DFT results

crystal; space group; system; functional; remark; result
clean (110) surface of tungsten; -; "(cyclopentadienyl)tris(dimethylamido)hafnium adsorbed on a full inhibitor layer of C6H6 (bound by C6H6 → C6H5* + ½ H2; 2.7 per nm²), less one molecule per cell,, supercell area of 1.48 nm²"; transition-state theory on optB88-vdW//r²SCAN+rVV10; "not checked against measurements; with estimated vibrations"; "Arrhenius activation energy of molecular desorption at 250 °C 1.79 eV; log10 of the rate coefficient for molecular desorption in s⁻¹ at 150 °C 2.7; log10 of the rate coefficient for molecular desorption in s⁻¹ at 250 °C 6.8; log10 of the rate coefficient for molecular desorption in s⁻¹ at 350 °C 9.5"
SiGe (F-43m) with In on 3.12% of the Ge sites (7.3×10²⁰ cm⁻³); -; ordered alloy, periodic array of neutral dopants, at the undoped r2SCAN lattice, no spin-orbit coupling; TASK on r²SCAN geometries; not checked against measurements; hole Fermi energy (E_v − E_F) with the acceptors replaced by host atoms and their holes compensated by jellium 0.329 eV
a-In–Ga–Zn–O with cation ratio In:Ga:Zn = 3:1:2; -; "In atom (bonded to 6 O; 3.92 Å from the defect) at an O vacancy holding two H (charge 0; as two H on metals; the missing O was bonded to 2 In, 1 Ga and 1 Zn; nearest metals In at 2.1 Å, In at 2.1 Å, Ga at 2.3 Å, Zn at 2.8 Å and Ga at 3.3 Å)"; DFT-r2SCAN; "not checked against measurements; a learned potential made the glass; includes a lasting rearrangement of the glass; with the core hole its sign may differ"; "In 1s binding energy shift in the initial-state approximation, relative to the In mean in the pristine film 0.10 eV; initial-state ΔBE(In 1s) vs. the same atom without the defect 0.10 eV"
amorphous In-Ga-Zn oxide (In:Ga:Zn = 2:1:3); -; "Ga atom (neighbours O at 1.81, 1.84 and 1.86 Å; nearest metal Zn at 2.86 Å; 3.67 Å from the defect) with the most spin in its sphere at an O vacancy holding one H (charge 0; as H on metal; the missing O was bonded to 1 In and 3 Zn; nearest metals Zn at 1.9 Å, Zn at 2.2 Å, In at 2.2 Å, Zn at 2.4 Å and Zn at 3.2 Å)"; HSE06 on r²SCAN geometries; "not checked against measurements; a learned potential made the glass; it may ionize in a larger cell; this method's Ga and In couplings were 30 to 70% too small in two measured radicals; the isotropic part lacks core polarization; this form is never the stable one in HSE06"; "isotropic hyperfine parameter for ⁶⁹Ga 1617 MHz; principal ⁶⁹Ga hyperfine coupling constant of smallest magnitude 1549 MHz; principal ⁶⁹Ga hyperfine coupling constant of intermediate magnitude 1554 MHz; largest-magnitude principal component of the gallium-69 hyperfine interaction 1747 MHz"
aluminum; Fm-3m; Mo-H pair (Mo on Al's site and interstitial H), 108-site supercell, pair separation 1.77 Å, 3 common host neighbors, H coordinated by 3 Al; DFT-r2SCAN; not checked against measurements; binding energy of the complex (positive if association is favoured) 0.092 eV
an isolated pair of neutral Li and Ir atoms; -; lowest electronic state found, head-on collision, by centre-of-mass energy; scalar-relativistic r²SCAN; not checked against measurements; "minimum interatomic separation R_min in a collision at 300 eV 0.536 Å; minimum interatomic separation R_min in a collision at 1000 eV 0.353 Å; minimum interatomic separation R_min in a collision at 3000 eV 0.2214 Å"
hexafluoroacetylacetone (enol) adsorbed on amorphous InGaZnO4 with 6.9 OH per nm²; -; coverage 0.86 per nm², intact; r²SCAN+rVV10; "one small patch, and a learned potential made the glass; the surface is metastable, as it has a lower form; at best metastable, as a reacted form is lower in r2SCAN+rVV10; a bond of the surface opens"; "shortest interfacial O-Ga bond, adsorbate O to substrate Ga 1.90 Å; shortest interfacial C-O bond, adsorbate C to substrate O 1.42 Å; shortest hydrogen bond donated by surface O-H groups, H···F distance 1.99 Å"
one excess Ga atom in hydrogenated a-SiCN at 39 at.% H; -; charge state +1, E_F at midgap, averaged over the lowest-energy site of each cell; DD-PBE0 on r²SCAN geometries; "not checked against measurements; the glass is a bond-switching model; the glass settled further in some cells"; solution energy relative to a free Ga atom -1.30 eV
gas-phase reaction TiF3(NH2)⁻ → TiF2(NH2)⁻ + F; -; -; ωB97M-V//ωB97X-D3(BJ); "not checked against measurements; a ground state's spin is unsure; spin-contaminated"; energy of dissociation at 0 K 6.39 eV
Tc + La system (two neutral atoms in free space); -; lowest state identified, atoms colliding head-on, vs. initial relative kinetic energy; scalar-relativistic MP2; "not checked against measurements; far from CCSD(T), as second order isn't enough"; "minimum interatomic separation R_min in a collision at 1 eV 1.675 Å; minimum interatomic separation R_min in a collision at 3 eV 1.645 Å; minimum interatomic separation R_min in a collision at 10 eV 1.559 Å; minimum interatomic separation R_min in a collision at 30 eV 1.410 Å"
a-InGaO (In:Ga = 1:5); -; "Ga atom (bonded to 4 O; 3.80 Å from the defect) at an O vacancy holding one H (charge +1; as H on metal; the missing O was bonded to 3 Ga; nearest metals Ga at 1.9 Å, Ga at 2.1 Å, Ga at 2.3 Å, In at 3.0 Å and Ga at 3.4 Å)"; HSE06 on r²SCAN geometries; "such values missed their lab check; a learned potential made the glass"; ⁷¹Ga NMR quadrupolar coupling parameter C_Q -23.1 MHz
InAl7N8; Cm; W at an interstitial site (W(i)), ordered phase of the alloy; DFT-HSE06; "a lower state may be missing; this method missed its lab check on levels"; photoluminescence linewidth at 300 K for recombination of a conduction-band electron with the defect in charge state +3 0.56 eV
gaseous CoOF2; -; name: difluorooxocobalt; ωB97M-V//ωB97X-D3(BJ); "spin-contaminated; lacks the spin-orbit correction"; cation relaxation energy (E_relaxed − E_neutral geometry) -0.74 eV
the aqueous cleavage of the Si-Si bond of Si(OH)3-SiH2CH3 (a cluster model of carbon-doped silicon) by OH⁻; -; 3 further explicit waters, etchant at 1 mol/L, associative path; ωB97M-V/SMD//B3LYP-D4; this method missed its lab check; "reactant complex (RC) electronic energy relative to infinitely separated reactants -84.6 kJ/mol; electronic energy change from the separated reactants to the first transition state (forming the Si-O bond) -43.0 kJ/mol; relative electronic energy of the adduct intermediate (separated reactants set to zero) -65.8 kJ/mol; electronic energy of the second transition state relative to the separated reactants (Si-Si breaks and H transfer) -38.1 kJ/mol; E_el(product complex) − E_el(separated reactants) -191.7 kJ/mol"
MoCp(CO)2(NO) adsorbed on Mo(321); -; -; detailed balance with unit sticking on r²SCAN+rVV10//rev-vdW-DF2; the same calculation in rev-vdW-DF2 missed its lab check on binding energies; "desorption rate constant at 200 °C, log10(k/s⁻¹) -54.8; desorption rate constant at 300 °C, log10(k/s⁻¹) -41.6; desorption rate constant at 400 °C, log10(k/s⁻¹) -32.3"
amorphous Si3N4 bearing 4.3 NH2 groups and 4.3 NH groups per square nanometer; -; "C atom (bonded to 3 H and N; one of 8 alike) of intact adsorbed Sn(NMe2)4, θ = 0.86 nm⁻²"; r²SCAN ΔSCF on r²SCAN+rVV10 geometries; "not checked against measurements; one small patch, and a learned potential made the glass; the surface is metastable, as it has a lower form; partly dissociated, with a bond stretched by over 18%; a bond of the surface opens"; "C 1s core-level shift (CLS) referenced to C with 3 H and one N as bonded neighbors in the isolated Sn(NMe2)4 molecule -0.88 eV; C 1s core-electron binding-energy shift excluding final-state relaxation, relative to C coordinated by 3 H and N in gas-phase Sn(NMe₂)₄ 0.09 eV; final-state (screening) part of the C 1s shift (relative to C bonded to 3 H and N in gaseous Sn(NMe2)4) -0.97 eV"